DFT results

According to HSE, Ni substituting for Rh (site 2 of 2) in Rh3In in I4/mmm (16.7% Ni) has an electronic DOS in a window of about ±0.4 eV centered on the Fermi energy of 0.460 states/eV per atom, an electron spin polarization in an energy window around E_F of 7.06 %, a total magnetic moment per cell of 3.144 μ_B and a maximum spin magnetic moment on a single atom of 0.992 μ_B.
According to HSE, tin at the aluminum position in AlMg₃Ba₂ in R3̄m, rhombohedral (1 in every 4 substituted) has an electronic DOS in a window of about ±0.4 eV centered on the Fermi energy of 0.635 states/eV per atom.
At the HISS level, arsenic at the tellurium position (site 3 of 3) in Nb₂Hf₂S₅Te₃ in Pm, monoclinic (1 in every 6 substituted) shows an electronic DOS in a window of about ±0.4 eV centered on the Fermi energy of 0.321 states/eV per atom.
At the AM05 level, Mg substituting for Hf in Hf2S in P63/mmc (1 in 16) shows an electronic DOS in a window of about ±0.4 eV centered on the Fermi energy of 0.383 states/eV per atom.